Calculated properties

Formula & Space group & System & Functional & Result \\
\hline
orthorhombic Al2In2N2PAs & Pmm2 & (100)-plane biaxial strain: -1% & DFT (PBEsol) & electronic DOS in a window of about ±0.2 eV centered on the Fermi energy 0.245 states/eV per atom; energy relative to the unstrained structure 1.368 meV per atom; mean in-plane stress (negative in compression) -1.386 GPa \\
NbMo5PtIr & Pmm2 & - & hybrid DFT (HSE06) & electronic DOS in a window of about ±0.2 eV centered on the Fermi energy 0.815 states/eV per atom \\
tetragonal SrPtGe3 & I4mm & - & optB88-vdW & electronic DOS in a window of about ±0.2 eV centered on the Fermi energy 0.355 states/eV per atom \\
hexagonal HfZrCTe & P-6m2 & - & hybrid DFT (HSE06) & electronic DOS in a window of about ±0.2 eV centered on the Fermi energy 0.196 states/eV per atom \\
orthorhombic NbCoMo4 & Cmmm & constrained to the NbWMo4 lattice & DFT (PBEsol) & electronic DOS in a window of about ±0.2 eV centered on the Fermi energy 1.056 states/eV per atom; DOS spin polarization near E_F 12.16 %; maximum site-projected spin moment 1.488 μ_B \\
monoclinic Ta2CrMn2Co & C2/m & - & DFT (PBEsol) & electronic DOS in a window of about ±0.2 eV centered on the Fermi energy 1.343 states/eV per atom \\
Si3C & Imm2 & -3% biaxial strain in the (001) plane & DFT (PBEsol) & electronic DOS in a window of about ±0.2 eV centered on the Fermi energy 0.251 states/eV per atom; energy relative to the unstrained structure 15.77 meV per atom; mean in-plane stress (negative in compression) -5.646 GPa \\
rhombohedral In2Au3As5 & R3m & - & HISS & electronic DOS in a window of about ±0.2 eV centered on the Fermi energy 0.423 states/eV per atom \\